Computed values

At the DFT-r2SCAN level, ScHf2Fe in Cmcm shows a magnitude of ms(Hf) with SOC of 0.15 μB and a magnitude of ms(Fe) with SOC of 1.68 μB.
At the r2SCAN+rVV10 level, MgN3H13B2 in P2_1/c shows an intralayer electron effective mass of 1.2 m₀, a me* (DOS) of 3.4 m₀, an effective conduction band density of states (300 K) of 1.6e+20 cm^-3, a gap to the next-higher conduction band of 0.00 eV, a hole mass of 3.9 m₀ and a mh* (∥ layers) of 2.8 m₀.